Calculated properties

compound, system, theory, remark, s contribution to the local spin moment in the PAW sphere [electrons], np↑ − np↓ within the atomic PAW sphere [electrons], l = 2 spin population in the atom's PAW augmentation sphere [electrons]
amorphous InGaZnO4 (cooled at 270 K/ps), "Ga atom (neighbours O at 1.82, 1.84 and 1.88 Å; nearest metal Zn at 3.00 Å; 1.6 Å from the defect) with the most spin in its sphere at an O vacancy (charge +1; the missing O was bonded to 1 Ga and 2 Zn; nearest metals Ga at 1.6 Å, Zn at 2.0 Å, Zn at 2.4 Å, Ga at 2.7 Å and Ga at 2.7 Å)", r2SCAN, a learned potential made the glass; this form is never the stable one in HSE06, 0.101, 0.102, 0.009